formula & symmetry & case & functional & result \\
\hline
Ga1 Ti2 Zn1 & P4/mmm & neutral Ga antisite on the Zn site, supercell of 32 atoms & BEEF-vdW & density of electronic states g(E) within roughly 0.4 eV on either side of the Fermi level 0.859 states/eV per atom \\
Hf3 S2 Se8 Zr2 & Cm & ultrathin sheet, 2 layers thick & rVV10 & computed electronic band gap 0.56 eV \\